First-principles data

Q: What does PBEsol on HSE06 geometries give for C on O's site next to Cl on O's site in beta-Ga2O3 [C2/m] (charge 0, spin 1/2, on the O site with 3 Ga at a mean 1.91 Å and the O site with 4 Ga at a mean 2.01 Å, about Cs symmetry, nucleus: Ga with 4 O at 1.95 to 2.14 Å, 1 C at 1.97 Å and 1 Cl at 2.48 Å, 1.97 Å from the atom with the most spin, mean of 2 alike) (remark: this charge is never the stable one)?
A: The quadrupole coupling eQVzz/h of ⁶⁹Ga is -49.0 MHz and the net spin on the atom (in its Voronoi cell) is 0.004 electrons.

Task: estimate the HSE06 result for K incorporated on the Ga sublattice (K_Ga) in GaN (charge 0, spin 1, about Cs symmetry, nucleus: Ga with 4 N at 1.94 to 2.00 Å, 4.95 Å from the atom with the most spin).
Answer: quadrupole coupling eQVzz/h of ⁶⁹Ga 11.1 MHz, field-gradient asymmetry η 0.20 and net spin on the atom (in its Voronoi cell) 0.000 electrons